Simulation summary

Pt10InSn [C2/m, #12] by optB88-vdW (remark: doubtful: it includes the strain energy of another functional's geometry) => energy of mixing from Pt5In and Pt5Sn in the C2/m structure -2.768 meV/atom